* CNVW (space group Amm2): r²SCAN cell volume per atom 9.6 Å3/atom
* AsSiTe<sub>2</sub>Zr<sub>2</sub> (space group P-4m2), on the lattice of Zr2GeAsTe2: r2SCAN+D3(BJ) average nearest-neighbor distance ⟨d<sub>NN</sub>⟩ 2.854 angstrom, average Si-site bond length (8 nearest neighbors) 2.786 angstrom
* CdGa<sub>2</sub>N<sub>8</sub>P<sub>2</sub>Zn<sub>3</sub> (space group P1): PET-MAD-S 1.6 (machine-learned potential) heat of formation -0.53 eV atom⁻¹
* Pb2Hg4Se3S3 (space group P1), +2% biaxial strain in the (001) plane: GGA-PBEsol computed smallest direct gap 1.314 eV
* scandium(III) selenide (space group Pnma), +4.5% biaxial strain in the (001) plane, other dimensions held: r²SCAN lowest q = 0 optical phonon frequency ν<sub>opt</sub> (minus sign if imaginary) 21.38 1/cm
* Cu<sub>3</sub>Sn<sub>4</sub> (space group C2/m), +2.25% shear strain between [100] and [010]: PET-OMat-S (machine-learned potential) strain energy 0.653 meV/atom, shearing stress 0.450 GPa
* CdSnTe<sub>4</sub>Zn<sub>2</sub> (space group I-4): r2SCAN+rVV10+SOC heat of formation -0.32 eV atom⁻¹
* Y3FeZn2 (space group P4/mmm): HSE (remark: doubtful: the cell isn't fully relaxed) cell volume per atom 23.1 Å3/atom